DFT (PBE) predicts that Zr<sub>4</sub>CdAlC<sub>2</sub> [#187] (+1.5% biaxial strain in (0001), no Poisson relaxation) has a density of states within about 0.2 eV of the Fermi level of 0.598 states/eV per atom, an energy relative to the unstrained cell of 6.743 meV/atom and a mean in-plane stress, positive in tension of 4.351 GPa.
DFT (PBE) gives Fe3PtCo [P4mm] a density of states within about 0.2 eV of the Fermi level of 0.705 states/eV per atom, a spin polarisation near the Fermi level of -32.09 % and a largest spin moment on one atom of 2.955 μB.
RPBE predicts that TiGe [#194] has a density of states within about 0.2 eV of the Fermi level of 0.299 states/eV per atom.
DFT (r2SCAN) predicts that alpha-Ti [P63/mmc] has a density of states within about 0.2 eV of the Fermi level of 0.898 states/eV per atom and a mean Fermi velocity of 3.027 10⁵ m/s.
In experiments on SrRuO3 (perovskite, Pnma), the ordered moment is 1.4 μB (for Ru, neutron diffraction). WC gives cubic SrRuO<sub>3</sub> a density of states within about 0.2 eV of the Fermi level of 0.594 states/eV per atom, a spin polarisation near the Fermi level of 8.12 % and a largest spin moment on one atom of 0.838 μB.
DFT (PBE) gives LiZrNbCu [Pmm2] a density of states within about 0.2 eV of the Fermi level of 0.821 states/eV per atom.
DFT (LDA) predicts that CuIn2GeO6 [P-6m2] (remark: doubtful) has a density of states within about 0.2 eV of the Fermi level of 0.140 states/eV per atom and a spin polarisation near the Fermi level of 23.46 %.
DFT (PBE) predicts that Ir7GeSi [P3m1] has a density of states within about 0.2 eV of the Fermi level of 1.023 states/eV per atom.
DFT (PBEsol) gives Mn2Fe3Co3 [Pmm2] (remark: doubtful) a density of states within about 0.2 eV of the Fermi level of 1.223 states/eV per atom, a spin polarisation near the Fermi level of 20.04 % and a largest spin moment on one atom of 1.545 μB.
DFT (r2SCAN) gives TaCo<sub>2</sub> [#227] a density of states within about 0.2 eV of the Fermi level of 0.752 states/eV per atom, a spin polarisation near the Fermi level of 24.47 % and a largest spin moment on one atom of 1.518 μB.
DFT (r2SCAN) gives HfZrVO6 [P3m1] a density of states within about 0.2 eV of the Fermi level of 0.282 states/eV per atom, a spin polarisation near the Fermi level of 100 % and a largest spin moment on one atom of 1.118 μB.
DFT (PBEsol) gives InAl5 [C2/m] (+3% uniaxial strain along [001]) a density of states within about 0.2 eV of the Fermi level of 0.417 states/eV per atom, an energy relative to the unstrained cell of 0.691 meV/atom and a uniaxial stress, positive in tension of 0.847 GPa.
DFT (PBE) gives TaTi<sub>2</sub>VSi<sub>4</sub> [#47] (-3.6% biaxial strain in (001), no Poisson relaxation) a density of states within about 0.2 eV of the Fermi level of 0.522 states/eV per atom, an energy relative to the unstrained cell of 38.76 meV/atom and a mean in-plane stress, positive in tension of -12.76 GPa.
DFT (r2SCAN) predicts that YGa<sub>2</sub> [#191] has a density of states within about 0.2 eV of the Fermi level of 0.354 states/eV per atom and a mean Fermi velocity of 6.880 10⁵ m/s.
r2SCAN+rVV10 gives WHfS2Te2 [P-6m2] a density of states within about 0.2 eV of the Fermi level of 0.458 states/eV per atom.
DFT (r2SCAN) predicts that Ca<sub>3</sub>In [#225] (+2% isotropic strain within the (001) plane) has a density of states within about 0.2 eV of the Fermi level of 0.674 states/eV per atom, a mean Fermi velocity of 4.206 10⁵ m/s, an energy relative to the unstrained cell of 2.349 meV/atom and a mean in-plane stress, positive in tension of 0.619 GPa.